Compound	Symmetry	Case	Functional	Result	experiment
In4AlPAs4	Cm	-	DFT-r2SCAN	a-axis lattice constant 14.02 Å; b lattice parameter 4.219 Å; cell parameter along the c axis 10.36 Å; D_calc 5.092 g/cc; average nearest-neighbour interatomic distance 2.547 Å; β (conventional cell) 119.6 deg	-
CoNiAgCu	Pmm2	+0.5% uniaxial strain along [001]	DFT-PBEsol	a-axis lattice constant 2.566 Å; b lattice parameter 4.281 Å; cell parameter along the c axis 4.482 Å; D_calc 9.748 g/cc; average nearest-neighbour interatomic distance 2.512 Å; shortest Cu nearest-neighbour distance 2.561 Å	-
CdLi2SiSe3Te	Cm	at 0.5 GPa	DFT-PBEsol	a-axis lattice constant 8.298 Å; b lattice parameter 8.121 Å; cell parameter along the c axis 7.067 Å; D_calc 4.390 g/cc; average nearest-neighbour interatomic distance 2.408 Å; average distance from the Li site to its 4 nearest neighbors 2.536 Å	-
TiZrThO6	Cm	-0.8% uniaxial strain along [100]	DFT-HSE06	a-axis lattice constant 10.18 Å; b lattice parameter 3.895 Å; cell parameter along the c axis 7.129 Å; D_calc 6.298 g/cc; average nearest-neighbour interatomic distance 1.990 Å; shortest Th nearest-neighbour distance 2.305 Å	-
Fe6BSi2	P-62m	+3% biaxial strain in the (0001) plane	DFT-r2SCAN	a-axis lattice constant 6.339 Å; cell parameter along the c axis 2.838 Å; D_calc 6.760 g/cc; average nearest-neighbour interatomic distance 2.279 Å; shortest Fe nearest-neighbour distance 2.099 Å; longest center-to-vertex distance in the Fe coordination polyhedron 2.838 Å	-
Ag2Sb2SeS5	Cm	at 3 GPa	DFT-r2SCAN	a-axis lattice constant 13.98 Å; b lattice parameter 3.768 Å; cell parameter along the c axis 9.410 Å; D_calc 5.007 g/cc; average nearest-neighbour interatomic distance 2.478 Å; shortest Ag nearest-neighbour distance 2.520 Å	-
NiCo2Ti3	C2/c	-0.75% uniaxial strain along [001]	DFT-r2SCAN	a-axis lattice constant 4.944 Å; b lattice parameter 13.59 Å; cell parameter along the c axis 4.911 Å; D_calc 6.715 g/cc; average nearest-neighbour interatomic distance 2.444 Å; shortest Ni nearest-neighbour distance 2.418 Å	-
InSb	Pmna	+1.5% uniaxial strain along [001]	DFT-r2SCAN	a-axis lattice constant 5.780 Å; b lattice parameter 24.53 Å; cell parameter along the c axis 3.206 Å; D_calc 6.914 g/cc; average nearest-neighbour interatomic distance 3.021 Å; shortest Sb nearest-neighbour distance 3.016 Å	unstrained InSb (zincblende, F-43m): density 5780 kg/m³ (298 K)